Simulation summary

CHOH on Cp-precovered Mo(321) (2.4 Cp/nm²), cell cross-section 1.67 nm^2
functional: optB88-vdW//rev-vdW-DF2
remark: the same calculation in rev-vdW-DF2 missed its lab check on clean surfaces; the layer has a lower arrangement that the search missed; the clean surface's cell may differ in width
change in E_ads with respect to the pristine surface (positive = less strongly bound): -0.05 eV